{"formula": "BeGePAs", "sg": "I2_12_12_1, No. 24", "case": "neutral antisite Be on the As sublattice (BeAs), supercell of 64 atoms", "xc": "DFT (PBEsol)", "remark": "doubtful: the moment doesn't fit the electron count, so bands are partly filled on this k-mesh", "calculated gap between filled and empty levels [eV]": 0.000}
{"formula": "stannite Cu2CdGeSe4", "case": "Hf atom occupying a Cd lattice site (HfCd), 1 of 4 replaced", "xc": "HSE06 hybrid DFT", "remark": "doubtful: a missing or small moment may come from starting with too little spin, or none", "calculated gap between filled and empty levels [eV]": 0.000, "net spin moment of the cell [μB]": 0.000, "largest spin moment on one atom [μB]": 0.000}
{"formula": "antifluorite Mg2Ge", "case": "Sb atom occupying a Mg lattice site (SbMg), 1 of 32 replaced", "xc": "PBEsol+D3(BJ)", "calculated gap between filled and empty levels [eV]": 0.000}
{"formula": "IrN2", "sg": "P21/c", "case": "Be substituting for Ir, 1 in 12", "xc": "HSE06 hybrid DFT", "calculated gap between filled and empty levels [eV]": 0.000}
{"formula": "In6GaPAs6", "sg": "P1", "case": "neutral Ga-on-As antisite (site 3 of 6), 42-atom cell", "xc": "HSE06 hybrid DFT", "calculated gap between filled and empty levels [eV]": 0.000}
{"formula": "Ga5N2As2Sb", "sg": "R3m", "xc": "r2SCAN0", "calculated gap between filled and empty levels [eV]": 0.135}
{"formula": "ordered Mo0.5W0.5STe", "sg": "P-6m2, No. 187", "case": "Cr atom occupying a Mo lattice site (CrMo), 1 of 4 replaced", "xc": "DFT-LDA", "calculated gap between filled and empty levels [eV]": 0.000}
{"formula": "wurtz-stannite Cu2HgSiSe4", "xc": "SCAN+rVV10", "calculated gap between filled and empty levels [eV]": 0.193}